Calculated properties

Task: estimate the r2SCAN+rVV10 result for Rh3 supported on Si(100)-2×1 saturated with NH$_2$ and H (one of each per dimer, all NH$_2$ on the same side of the row) (lowest form found, including any reaction with the surface) (remark: this method missed its lab check; may include a change of the surface itself; an atom lies within the surface; it reacts with the surface, and a lower structure may well be missing).
Answer: E$_b$/n relative to isolated adatoms (positive = attractive) 0.55 eV, energy per atom relative to the bulk metal 0.35 eV and average binding energy per atom of the supported cluster, free-atom reference (positive = bound) 5.44 eV

Q: What does DFT-PBEsol give for a 6-atom Au cluster on monolayer 1T-HfS2 (lowest form found, unreacted with the surface) (remark: the same calculation in r2SCAN+rVV10 missed its lab check; rests on an intact structure that is metastable against reacting with the surface)?
A: The E$_b$/n relative to isolated adatoms (positive = attractive) is 0.77 eV and the E_(N−1) + E$_1$ − E$_N$ (adsorbed clusters and isolated adatom) is 0.98 eV.

Task: estimate the DFT-PBEsol result for a 3-atom Cu cluster on α-cristobalite SiO2(101) with 2.4 OSiMe3 and 2.4 OH per nm² (lowest form found, unreacted with the surface) (remark: the same calculation in r2SCAN+rVV10 missed its lab check; an atom lies within the surface; may include a change of the surface itself).
Answer: E$_b$/n relative to isolated adatoms (positive = attractive) 1.32 eV and E_(N−1) + E$_1$ − E$_N$ (adsorbed clusters and isolated adatom) 1.14 eV

Q: What does r2SCAN+rVV10 give for the clean Ti-terminated TiN(111) surface with an adsorbed Ir_5 cluster (lowest form found, unreacted with the surface) (remark: this method missed its lab check; a larger cell may hold a lower, longer shape; the program warned about an electronic state; the slab's magnetism may be an artefact)?
A: The E$_b$/n relative to isolated adatoms (positive = attractive) is 0.18 eV and the E_(N−1) + E$_1$ − E$_N$ (adsorbed clusters and isolated adatom) is 0.29 eV.

Q: What does DFT-PBEsol give for W_4 cluster on hydroxylated α-Al$_2$O$_3$(0001) with 15.3 bridging OH groups per nm² (lowest form found, unreacted with the surface) (remark: the same calculation in r2SCAN+rVV10 missed its lab check; may include a change of the surface itself; rests on an intact structure that is metastable against reacting with the surface)?
A: The E$_b$/n relative to isolated adatoms (positive = attractive) is 3.86 eV, the E_(N−1) + E$_1$ − E$_N$ (adsorbed clusters and isolated adatom) is 5.49 eV, the energy per atom relative to the bulk metal is 4.17 eV, the average binding energy per atom of the supported cluster, free-atom reference (positive = bound) is 4.98 eV and the E$_{frag}$ (2 + 2 atoms, fragments adsorbed) is 6.03 eV.

Task: estimate the DFT-PBEsol result for iridium cluster containing 3 atoms, supported on copper(100) (lowest form found, unreacted with the surface) (remark: the same calculation in r2SCAN+rVV10 missed its lab check; rests on an intact structure that is metastable against reacting with the surface).
Answer: E$_b$/n relative to isolated adatoms (positive = attractive) 0.87 eV, E_(N−1) + E$_1$ − E$_N$ (adsorbed clusters and isolated adatom) 1.57 eV, energy per atom relative to the bulk metal 1.76 eV and average binding energy per atom of the supported cluster, free-atom reference (positive = bound) 6.62 eV

Task: estimate the DFT-PBEsol result for a 5-atom Ru cluster on bare WC(0001), ending in W (lowest form found, unreacted with the surface) (remark: the same calculation in r2SCAN+rVV10 missed its lab check).
Answer: E$_b$/n relative to isolated adatoms (positive = attractive) 0.35 eV, energy per atom relative to the bulk metal 0.39 eV, average binding energy per atom of the supported cluster, free-atom reference (positive = bound) 7.37 eV and E$_{frag}$ (3 + 2 atoms, fragments adsorbed) 0.88 eV

Task: estimate the RPBE result for magnesium cluster containing 5 atoms, supported on tungsten(110) (lowest form found, unreacted with the surface) (remark: the same calculation in r2SCAN+rVV10 missed its lab check).
Answer: E$_b$/n relative to isolated adatoms (positive = attractive) 0.10 eV, E_(N−1) + E$_1$ − E$_N$ (adsorbed clusters and isolated adatom) 0.20 eV, energy per atom relative to the bulk metal -0.53 eV, average binding energy per atom of the supported cluster, free-atom reference (positive = bound) 1.86 eV and E$_{frag}$ (3 + 2 atoms, fragments adsorbed) 0.24 eV

Q: What does r2SCAN+rVV10 give for a 2-atom Rh cluster on β-Si3N4(10-10) with 4.5 NH2 and 4.5 NH per nm² (lowest form found, unreacted with the surface) (remark: this method missed its lab check; an atom lies within the surface; may include a change of the surface itself)?
A: The E$_b$/n relative to isolated adatoms (positive = attractive) is 0.38 eV and the E_(N−1) + E$_1$ − E$_N$ (adsorbed clusters and isolated adatom) is 0.77 eV.

Q: What does rev-vdW-DF2 give for a 3-atom Al cluster on monolayer WSe2 (lowest form found, unreacted with the surface) (remark: the same calculation in r2SCAN+rVV10 missed its lab check)?
A: The E$_b$/n relative to isolated adatoms (positive = attractive) is 0.55 eV, the E_(N−1) + E$_1$ − E$_N$ (adsorbed clusters and isolated adatom) is 1.06 eV, the energy per atom relative to the bulk metal is 1.72 eV and the average binding energy per atom of the supported cluster, free-atom reference (positive = bound) is 1.62 eV.

Task: estimate the r2SCAN+rVV10 result for a 3-atom Sb cluster on bare cubic TaN(100), distorted (lowest form found, unreacted with the surface) (remark: this method missed its lab check; the slab's magnetism may be an artefact; a soft, vacancy-free slab, unlike the real crystal).
Answer: E$_b$/n relative to isolated adatoms (positive = attractive) 0.42 eV, E_(N−1) + E$_1$ − E$_N$ (adsorbed clusters and isolated adatom) 0.43 eV and average binding energy per atom of the supported cluster, free-atom reference (positive = bound) 3.38 eV

Task: estimate the RPBE result for a 6-atom Ni cluster on Ti(0001) (lowest form found, unreacted with the surface) (remark: the same calculation in r2SCAN+rVV10 missed its lab check; a larger cell may hold a lower, longer shape; the slab's magnetism may be an artefact; a cluster changed between flat and heaped in this method).
Answer: E$_b$/n relative to isolated adatoms (positive = attractive) 0.18 eV, E_(N−1) + E$_1$ − E$_N$ (adsorbed clusters and isolated adatom) 0.21 eV, energy per atom relative to the bulk metal -0.43 eV, average binding energy per atom of the supported cluster, free-atom reference (positive = bound) 4.56 eV, E$_{frag}$ (4 + 2 atoms, fragments adsorbed) 0.33 eV and E$_{frag}$ (3 + 3 atoms, fragments adsorbed) 0.35 eV